Formula & System & Theory & Transition level (0/+2) above E$_{v}$ [eV] & Transition level (0/+2) below E$_{c}$ [eV] \\
\hline
luzonite Ga$_{0.75}$Al$_{0.25}$As & chlorine dopant on an arsenic site, an ordered alloy & r2SCAN with HSE06 band edges & 1.14 & 0.53 \\